First-principles data

formula  case  method  remark  lowest-formation-energy charge state with the Fermi level at the valence band edge of 4H-SiC [e]  thermodynamically stable charge state with the Fermi level at the 4H-SiC CBM [e]
As on Si's site near the interface of SiO2 on the polar faces of 4H-SiC  2.5 Å into the amorphous SiO2 from interface 2, the C face, (000-1), of 4H-SiC against SiO2, at a site bonded to 1 C + 3 O  HISS  one site in one model; shallow levels aren't counted; its depth differs with its charge  1  -1